Calculated properties

[rev-vdW-DF2] AlPSe₄ (space group C2), neutral Se_P defect, simulation box of 36 atoms: total spin moment per cell = 0.997 Bohr magnetons, largest atomic spin magnetic moment = 0.113 Bohr magnetons
[PBE] GeP, sheet: electron affinity χ = 4.11 eV
[LDA] PtCu4 (space group R-3m), (10-11) surface, 9.0 Å film: DOS within ~0.2 eV of EF = 0.415 states/eV per atom
[PBE] ordered GeS₁.₅Se₀.₅ (space group R-3m): V/N = 21.3 Å3/atom
[PBEsol] CoCu₂, thin (001)-oriented layer, ~11 Å thick: a = 2.449 Å, mean NN distance = 2.449 Å, height difference Δz between the highest and lowest atoms = 9.087 Å
[revPBE] Be₂Si₂TaY (space group P-3m1): DOS within ~0.2 eV of EF = 0.186 states/eV per atom
[Stillinger-Weber (force field)] ordered Cd₀.₅Hg₀.₅Te (space group R3m): V/N = 33.8 Å3/atom
[B3LYP] AlN₂OTa (space group Cc), (010) facet, 9.2 Å thick: theoretical minimum direct energy gap = 2.711 eV
[LDA] Si₂Ti, thin (001)-oriented layer, ca. 8 Å thick, outermost titanium exchanged for tantalum: E_vac − EF = 4.42 eV
[PBE] SnSiC2 (space group Imm2): E_form = 0.73 eV per atom
[PBEsol] ordered HgSe₀.₈Te₀.₂ (space group I-4m2), (100) facet, 8.8 Å thick: electron affinity χ = 4.68 eV
[HSEsol] Cd₂HgS₂Te (space group P3m1), (11-20) facet, 6.4 Å thick: electron affinity χ = 4.10 eV
[r²SCAN] C40 CrSi2 (space group P6222), (0001) surface, 4.2 Å film (remark: doubtful): mean NN distance = 2.400 Å, vertical distance between the film's topmost and bottommost nuclei = 2.204 Å, shortest nearest-neighbor distance = 2.400 Å
[HSE06] Hf2SnSiO8 (space group I-4m2): theoretical bandgap = 5.31 eV
[optB88-vdW] GePb₂Se₄Sn (space group P4/mmm): E_form = -0.52 eV per atom
[MACE-MPA-0 (machine-learned potential)] CMo₃N₃Ti (space group P3m1): shear modulus (VRH average) = 149.2 GPa, VRH Young's modulus = 391.5 GPa, frequency of the highest optical mode at Γ in the computed cell = 600.5 cm⁻¹, energy of mixing ΔE_mix (reference states: TiMo₃N₄ and TiMo₃C₄, both in space group P-6m2) = 32.95 meV per atom
[LDA] IrNbTa₂ (space group Fm-3m), Pd_Ir defect, doped with 25% palladium: DOS within ~0.4 eV of EF = 0.662 states/eV per atom
[PBEsol] ordered Sc₀.₅In₀.₅N (space group P3m1), (11-20) facet, 7.1 Å thick: valence band maximum below the vacuum level = 4.62 eV
[r²SCAN] Ag (space group Fm-3m), (001) surface, 6.1 Å film: DOS within ~0.2 eV of EF = 0.345 states/eV per atom
[r²SCAN] BiIn₂ (space group P-6m2), (11-20) facet, 13.6 Å thick: DOS within ~0.2 eV of EF = 0.471 states/eV per atom
[PBEsol] C₂Hf₃N₂Zr (space group Pmm2): DOS within ~0.4 eV of EF = 0.200 states/eV per atom
[PBEsol] InN₃Sc₂ (space group Immm), (001) facet, 14.4 Å thick: surface energy per unit area = 2.78 J m⁻²
[PBE+D3(BJ)] PtSe₂Te₂Ti (space group P3m1), 2D sheet, number of layers: 2: DOS within ~0.2 eV of EF = 0.390 states/eV per atom
[PBEsol] Pt2GeSi (space group Pmn21), (100) surface, 7.3 Å film (remark: doubtful: it includes the strain energy of another functional's geometry): surface energy per unit area = 1.63 J m⁻²